Within r²SCAN+rVV10, In₂CuAgTe₄ (space group I4̄) is found to have an rms vibrational amplitude of tellurium in the c direction at 298 K of 0.124 Å and a Te RMS displacement ⊥ c at 298 K of 0.123 Å.
Within r²SCAN+U, FeSrTeO₆ (space group C2) is found to have an rms displacement of Te along the a axis at 298 K of 0.066 Å, a root mean square displacement (RMSD) of Te along the crystallographic b axis at 298 K of 0.066 Å, an rms vibrational amplitude of tellurium in the c direction at 298 K of 0.082 Å, an rms displacement of O along the a axis at 298 K of 0.091 Å, a root mean square displacement (RMSD) of O along the crystallographic b axis at 298 K of 0.093 Å and an rms vibrational amplitude of oxygen in the c direction at 298 K of 0.099 Å.
Within r²SCAN+rVV10, Bi₂GeSe₄ (space group R3m) is found to have an rms vibrational amplitude of bismuth in the c direction at 298 K of 0.139 Å, a Bi RMS displacement ⊥ c at 298 K of 0.098 Å, an rms vibrational amplitude of germanium in the c direction at 298 K of 0.136 Å, a Ge RMS displacement ⊥ c at 298 K of 0.124 Å, an rms vibrational amplitude of selenium in the c direction at 298 K of 0.131 Å and a Se RMS displacement ⊥ c at 298 K of 0.101 Å.
Within r2SCAN, Ag₅YSr₂S₆ (space group C2/m) is found to have an rms displacement of Y along the a axis at 298 K of 0.092 Å, a root mean square displacement (RMSD) of Y along the crystallographic b axis at 298 K of 0.088 Å, an rms vibrational amplitude of yttrium in the c direction at 298 K of 0.096 Å, an rms displacement of S along the a axis at 298 K of 0.103 Å, a root mean square displacement (RMSD) of S along the crystallographic b axis at 298 K of 0.113 Å and an rms vibrational amplitude of sulfur in the c direction at 298 K of 0.106 Å.
Within r2SCAN, SnPdF₆ (space group P3̄1c) is found to have an rms vibrational amplitude of palladium in the c direction at 298 K of 0.086 Å, a Pd RMS displacement ⊥ c at 298 K of 0.092 Å, an rms vibrational amplitude of tin in the c direction at 298 K of 0.080 Å, a Sn RMS displacement ⊥ c at 298 K of 0.087 Å, an rms vibrational amplitude of fluorine in the c direction at 298 K of 0.127 Å and a F RMS displacement ⊥ c at 298 K of 0.119 Å.
Within r2SCAN, Mo2C (space group P-31m) is found to have an rms vibrational amplitude of molybdenum in the c direction at 298 K of 0.058 Å, a Mo RMS displacement ⊥ c at 298 K of 0.059 Å, an rms vibrational amplitude of carbon in the c direction at 298 K of 0.067 Å and a C RMS displacement ⊥ c at 298 K of 0.061 Å.
Within r²SCAN+rVV10, Bi₂Te₂S (space group R3m) is found to have an rms vibrational amplitude of bismuth in the c direction at 298 K of 0.134 Å, a Bi RMS displacement ⊥ c at 298 K of 0.110 Å, an rms vibrational amplitude of tellurium in the c direction at 298 K of 0.116 Å, a Te RMS displacement ⊥ c at 298 K of 0.100 Å, an rms vibrational amplitude of sulfur in the c direction at 298 K of 0.123 Å and a S RMS displacement ⊥ c at 298 K of 0.107 Å.
Within r2SCAN, ordered Cd₀.₅Zn₀.₅S (space group I4̄2d) is found to have an rms vibrational amplitude of cadmium in the c direction at 298 K of 0.123 Å, a Cd RMS displacement ⊥ c at 298 K of 0.118 Å, an rms vibrational amplitude of zinc in the c direction at 298 K of 0.108 Å, a Zn RMS displacement ⊥ c at 298 K of 0.111 Å, an rms vibrational amplitude of sulfur in the c direction at 298 K of 0.101 Å and a S RMS displacement ⊥ c at 298 K of 0.100 Å.
double perovskite TaLa₂LiO₆ was studied in r2SCAN, where its rms displacement of Li along the a axis at 298 K equals 0.139 Å, its root mean square displacement (RMSD) of Li along the crystallographic b axis at 298 K equals 0.140 Å, its rms vibrational amplitude of lithium in the c direction at 298 K equals 0.126 Å, its rms displacement of La along the a axis at 298 K equals 0.082 Å, its root mean square displacement (RMSD) of La along the crystallographic b axis at 298 K equals 0.082 Å and its rms vibrational amplitude of lanthanum in the c direction at 298 K equals 0.079 Å.
Within r²SCAN+U, Co₂SeO₃F₂ (space group Pnma) is found to have an rms displacement of O along the a axis at 298 K of 0.102 Å, a root mean square displacement (RMSD) of O along the crystallographic b axis at 298 K of 0.078 Å, an rms vibrational amplitude of oxygen in the c direction at 298 K of 0.100 Å, an rms displacement of F along the a axis at 298 K of 0.083 Å, a root mean square displacement (RMSD) of F along the crystallographic b axis at 298 K of 0.121 Å and an rms vibrational amplitude of fluorine in the c direction at 298 K of 0.096 Å.
Within r2SCAN, PtBaTeO₆ (space group P312) is found to have an rms vibrational amplitude of barium in the c direction at 298 K of 0.077 Å, a Ba RMS displacement ⊥ c at 298 K of 0.097 Å, an rms vibrational amplitude of platinum in the c direction at 298 K of 0.079 Å, a Pt RMS displacement ⊥ c at 298 K of 0.059 Å, an rms vibrational amplitude of tellurium in the c direction at 298 K of 0.079 Å and a Te RMS displacement ⊥ c at 298 K of 0.060 Å.
Within r2SCAN, YAsO₃ (space group R3m) is found to have an rms vibrational amplitude of yttrium in the c direction at 298 K of 0.094 Å, an Y RMS displacement ⊥ c at 298 K of 0.090 Å, an rms vibrational amplitude of arsenic in the c direction at 298 K of 0.095 Å, an As RMS displacement ⊥ c at 298 K of 0.111 Å, an rms vibrational amplitude of oxygen in the c direction at 298 K of 0.117 Å and an O RMS displacement ⊥ c at 298 K of 0.119 Å.